ordered In$_{0.2}$Ga$_{0.8}$P$_{0.8}$As$_{0.2}$ (Imm2), Ge-on-Ga substitution (site 3 of 4), site fraction 1/12 by DFT (PBEsol) → substitution energy 1.46 eV
Pb$_{4}$Sn$_{3}$Te$_{7}$ (P$\bar{1}$), neutral vacancy on the Sn sublattice (site 1 of 2), supercell of 28 atoms by HSE06 hybrid DFT → calculated widest gap near the Fermi level 0.723 eV, calculated gap between filled and empty levels 0.000 eV
Hf4AuZnC2 (P-6m2) by DFT (PBEsol) → density of states within about 0.4 eV of the Fermi level 0.608 states/eV per atom
CaZnAl (Imm2), (100) facet, 9.0-Å-thick slab by HSE06 hybrid DFT (remark: doubtful) → density of states within about 0.2 eV of the Fermi level 0.482 states/eV per atom
ordered In$_{0.2}$Ga$_{0.8}$As$_{0.2}$Sb$_{0.8}$ (Cm) by DFT (PBEsol) → bulk modulus 52 GPa
ZrCoCu$_{2}$ (I4/mmm) by DFT (PBEsol) (remark: without LO-TO splitting) → highest zone-center phonon frequency 249 cm⁻¹
TaNb$_{3}$VN$_{5}$ (Amm2) by r2SCAN meta-GGA → lattice constant a 2.838 Å, lattice constant b 2.918 Å, lattice constant c 25.14 Å
Sc$_{2}$HfGe$_{2}$ (P4/mbm), (100) facet, 14.2-Å-thick slab by HSE06 hybrid DFT (remark: doubtful: it includes the strain energy of another functional's geometry) → surface energy 1.96 J/m²
rhombohedral BaTiO$_{3}$ (R3m), Pd-on-Ti substitution, site fraction 1/9 by HISS → calculated widest gap near the Fermi level 4.041 eV, calculated gap between filled and empty levels 4.041 eV [lab value: undoped BaTiO3 (perovskite, P4mm): band gap 3.3 eV (approximate)]
HgZn4S4Se (Imm2), (010) surface, 7.8 Å film by r2SCAN meta-GGA → ionization potential 5.86 eV
Mg$_{3}$VRh$_{4}$ (P4/mmm), (110) facet, 4.3-Å-thick slab by DFT-LDA → density of states within about 0.2 eV of the Fermi level 0.804 states/eV per atom, largest spin moment on one atom 0.001 μB
LaCuGa$_{3}$ (Fmm2) by DFT-LDA → density of states within about 0.4 eV of the Fermi level 0.300 states/eV per atom